Simulation summary

According to r2SCAN+rVV10, Mo(CO)6 adsorbed on a full inhibitor layer of CF3COOH (bound by CF3COOH → C2OF3* + O* + ½ H2; 3.9 per nm²), less one molecule per cell, on bare Mo(110) (1.54 nm² cell) has a shortest distance from the molecule's O to the surface's Mo of 2.78 Å, a height of the precursor's Mo above the undisturbed layer's top heavy atom of 1.2 Å and a net Bader charge of the adsorbed molecule of 0.01 e.